tetragonal Ti2VIn (P4/mmm) by r²SCAN → real part of the dielectric function at 633 nm 13, imaginary relative permittivity (2nk) at 633 nm 19